transition-state theory on r2SCAN+rVV10 predicts that the reaction O-[C5H13O2Si]* + HfCp2Me2 → O-Hf(C5H5)2Me* + [C5H13O2Si]Me (HfCp2Me2 = bis(cyclopentadienyl)dimethylhafnium) at a full inhibitor layer of trimethoxy(propyl)silane (bound by Si(nPr)(OMe)3 + H* → SiC5H13O2* + CH4O; 2.8 per nm²) on a-SiO2 (4.1 OH/nm²) (A = 1.45 nm², P = 10 Pa) (remark: not checked against measurements; from a constrained structure, not a true saddle; one patch of a glass that a learned potential made; the slab has a lower form; with estimated vibrations) has an Arrhenius activation energy of the reaction from the adsorbed state at 250 °C of 3.17 eV, a log10 of the frequency factor for reaction of the adsorbed molecule in s⁻¹ at 250 °C of 12.1, a common logarithm of the forward reaction rate coefficient (per second, from the adsorbed state) at 250 °C of -18.5 and a decadic logarithm of the reaction probability per incident molecule at 250 °C of -31.7.

transition-state theory on HSE06-D3(BJ)//r2SCAN+rVV10 gives the reaction [C6H6N]* + Mo(cht)(CO)3 → [C6H6N]Mo(cht)(CO)2* + CO (Mo(cht)(CO)3 = tricarbonyl(cycloheptatriene)molybdenum) at a full inhibitor layer of aniline (bound by aniline + OH* → C6H6N* + H2O; 4.5 per nm²), less one molecule per cell, on amorphous Al2O3 with 7.2 OH per nm² (1.11 nm² cell, gas at 10 Pa) (remark: not checked against measurements; a spectator ligand has slipped on or left its metal; from a constrained structure, not a true saddle; one patch of a glass that a learned potential made; the slab has a lower form; with estimated vibrations) an Arrhenius activation energy of the reaction from the adsorbed state at 250 °C of 2.35 eV, a common logarithm of the forward reaction rate coefficient (per second, from the adsorbed state) at 250 °C of -10.8 and a decadic logarithm of the reaction probability per incident molecule at 250 °C of -22.6.

transition-state theory on optB88-vdW//r2SCAN+rVV10 predicts that the reaction [C6H5N]H* + Hf(NMe2)4 → [C6H5N]Hf(NMe2)3* + HNMe2 (Hf(NMe2)4 = tetrakis(dimethylamido)hafnium) at a full inhibitor layer of aniline (bound by aniline + OH* → C6H6N* + H2O; 3.9 per nm²) on a-Ta2O5 (4.7 OH/nm²) (A = 1.27 nm², P = 10 Pa) (remark: not checked against measurements; from a constrained structure, not a true saddle; one patch of a glass that a learned potential made; the slab has a lower form; with estimated vibrations) has an Arrhenius activation energy of the reaction from the adsorbed state at 250 °C of 1.63 eV, a common logarithm of the forward reaction rate coefficient (per second, from the adsorbed state) at 250 °C of -7.2 and a decadic logarithm of the reaction probability per incident molecule at 250 °C of -17.8.

transition-state theory on rev-vdW-DF2//r2SCAN+rVV10 gives the reaction Hthd → thd* + H* (by O-H scission; Hthd = 2,2,6,6-tetramethyl-3,5-heptanedione (enol)) on clean (110) surface of molybdenum (A = 1.54 nm², P = 10 Pa) (remark: this method missed its lab check on sticking probabilities) an Arrhenius activation energy of the reaction from the adsorbed state at 250 °C of 0.38 eV, a common logarithm of the forward reaction rate coefficient (per second, from the adsorbed state) at 250 °C of 9.5, a log10(k_rev/s⁻¹) at 250 °C of -4.5 and a decadic logarithm of the reaction probability per incident molecule at 250 °C of 0.0.

transition-state theory on r2SCAN+rVV10 predicts that the reaction Si-H* + HfCpCl3 → Si-Cl* + HfH(C5H5)Cl2 (HfCpCl3 = trichloro(cyclopentadienyl)hafnium) on Si(100)-(2×1):H with one H per dimer atom (A = 1.18 nm², P = 10 Pa) (remark: this method missed its lab check on sticking probabilities) has an Arrhenius activation energy of the reaction from the adsorbed state at 250 °C of 1.17 eV, a log10 of the frequency factor for reaction of the adsorbed molecule in s⁻¹ at 250 °C of 11.9, a common logarithm of the forward reaction rate coefficient (per second, from the adsorbed state) at 250 °C of 0.5, a log10(k_rev/s⁻¹) at 250 °C of 9.8 and a decadic logarithm of the reaction probability per incident molecule at 250 °C of -13.5.

transition-state theory on rev-vdW-DF2//r2SCAN+rVV10 predicts that the reaction HfCp(NMe2)3 → C11H22HfN3* + H* (by C-H scission; HfCp(NMe2)3 = (cyclopentadienyl)tris(dimethylamido)hafnium) at a full inhibitor layer of diethyl sulfide (bound by Et2S → C2H5S* + C2H5*; 2.5 per nm²), less one molecule per cell, on clean (0001) surface of ruthenium (A = 1.57 nm², P = 10 Pa) (remark: not checked against measurements; with estimated vibrations) has an Arrhenius activation energy of the reaction from the adsorbed state at 250 °C of 0.75 eV, a common logarithm of the forward reaction rate coefficient (per second, from the adsorbed state) at 250 °C of 5.9, a log10(k_rev/s⁻¹) at 250 °C of 6.3 and a decadic logarithm of the reaction probability per incident molecule at 250 °C of -2.7.

transition-state theory on optB88-vdW//r2SCAN+rVV10 gives the reaction [C6H4N3]* + Mo(CO)6 → [C6H4N3]Mo(CO)5* + CO at a full inhibitor layer of benzotriazole (bound by benzotriazole + NH2* → C6H4N3* + NH3; 3.4 per nm²), less one molecule per cell, on amorphous Si3N4 with 4.3×10¹⁴ cm⁻² NH2 and 4.3×10¹⁴ cm⁻² NH (A = 1.16 nm², P = 10 Pa) (remark: not checked against measurements; an unconfirmed saddle; its edge-sharing tetrahedra may be unusually reactive; one patch of a glass that a learned potential made; the slab has a lower form; with estimated vibrations) an Arrhenius activation energy of the reaction from the adsorbed state at 250 °C of 1.31 eV, a common logarithm of the forward reaction rate coefficient (per second, from the adsorbed state) at 250 °C of 0.2, a log10(k_rev/s⁻¹) at 250 °C of 9.1 and a decadic logarithm of the reaction probability per incident molecule at 250 °C of -8.8.

transition-state theory on r2SCAN+rVV10 gives the reaction Ru(tmm)(CO)3 → Ru(tmm)(CO)2* + CO* (Ru(tmm)(CO)3 = tricarbonyl(trimethylenemethane)ruthenium) at a full inhibitor layer of 1-hexyne (bound by BuCCH → C6H9* + ½ H2; 6.1 per nm²), less one molecule per cell, on clean (111) surface of copper (A = 1.48 nm², P = 10 Pa) (remark: not checked against measurements; from a constrained structure, not a true saddle; the inhibitors move aside, over an unknown barrier; the top may be a constrained point on the way into the layer; with estimated vibrations) an Arrhenius activation energy of the reaction from the adsorbed state at 250 °C of 1.63 eV, a log10 of the frequency factor for reaction of the adsorbed molecule in s⁻¹ at 250 °C of 12.1, a common logarithm of the forward reaction rate coefficient (per second, from the adsorbed state) at 250 °C of -3.6, a log10(k_rev/s⁻¹) at 250 °C of 0.4 and a log10 of the site-normalised forward rate (s⁻¹) at 250 °C, reverse step neglected of -13.4.